First-principles data

rock-salt TaC in Fm-3m, (001) surface, 17.9 Å film / RPBE / surface formation energy: 1.36 J/m²; vs experimental value: TaC (phase not stated): mean surface energy 1.29 J/m² (1373 K)
MgTaNbO6(100) surface in P-421m, #113, 4.7 Å thin film / HSE06@PBE / calculated VBM–CBM gap: 5.05 eV
LuLa(11-20) surface in P-6m2, #187, 5.3 Å thin film / DFT (PBEsol) / surface formation energy: 1.00 J/m²
Ge3Si3N8 in C2, #5, Sb-on-Ge substitution (site 1 of 2), 1/6 substitution / DFT-LDA (remark: doubtful) / net μ_spin per cell: 0.108 Bohr magnetons / largest local magnetic moment (spin contribution): 0.026 Bohr magnetons
ZnSiN2(11-20) surface in P3m1, #156, 6.1 Å thin film / PBE0@PBE / EA: 3.38 eV
TiFeCo2 in Fm-3m / DFT (PBE) (remark: doubtful) / electronic density of states near the Fermi level (within about 0.4 eV): 0.887 states/eV per atom / spin polarization near the Fermi level: -15.31 %
Au3CuSn4(100) surface in C2/m, #12, 10.8 Å thin film / DFT (PBEsol) / average distance from each atom to its closest neighbor: 2.645 Å / film thickness (nucleus to nucleus): 10.23 Å / min. internuclear distance: 2.572 Å
InAlN2(010) surface in Cm, #8, 5.0 Å thin film / DFT (PBEsol) / EA: 4.47 eV
WMo3N4 in Fmm2, #42 / DFT (PBE) / electronic density of states near the Fermi level (within about 0.4 eV): 0.528 states/eV per atom
wurtzite CuCl in P63mc, (11-20) surface, 5.7 Å film / PBE+D3(BJ) (remark: doubtful: it includes the strain energy of another functional's geometry) / surface formation energy: 0.15 J/m²
LiInTe2 in P3m1, #156 / DFT (PBEsol) / a: 4.505 Å / unit-cell edge length c: 7.276 Å
Al2BP3(100) surface in I-4m2, #119, 7.2 Å thin film / PBE+D3 (remark: doubtful: it includes the strain energy of another functional's geometry) / surface formation energy: 1.09 J/m²
h-ScN in P63/mmc, C substituting for N, 1 in 16 / SevenNet-l3i5 (machine-learned potential) / energy of substitution: 3.52 eV
SrCuSb in P63/mmc, #194, neutral Sr-on-Sb antisite defect, 24-site supercell / DFT (PBEsol) (remark: doubtful) / electronic density of states near the Fermi level (within about 0.4 eV): 0.420 states/eV per atom
CoNiSi2 in P21, (001) surface, 13.3 Å film / DFT (PBE) (remark: doubtful: it includes the strain energy of another functional's geometry) / surface formation energy: 1.14 J/m²
InSbTe3 in R3m, #160, two-dimensional crystal, 1-layer slab / revPBE+D3(BJ) (remark: doubtful: it includes the strain energy of another functional's geometry) / formation energy from the elements: -0.05 eV per atom